First-principles data

crystal & symmetry & system & theory & remark & result \\
\hline
Fe$_{6}$Co$_{2}$PdPtNi$_{2}$ & Cm & - & DFT (PBEsol) & - & formation energy -0.03 eV/atom \\
TiNbWAl5 & P4/mmm & Re substituting for W, 1 in 4 & DFT (PBEsol) & - & density of states within about 0.4 eV of the Fermi level 0.609 states/eV per atom \\
ordered Sr$_{0.25}$Ca$_{0.75}$Pd & P4/mmm & - & SOGGA & doubtful: it includes the strain energy of another functional's geometry & formation energy -0.48 eV/atom \\
Zr$_{5}$Pb$_{3}$ & P6$_{3}$/mcm & Ti substituting for Zr (8-fold site), 1 in 20 & DFT (PBEsol) & - & substitution energy 0.24 eV \\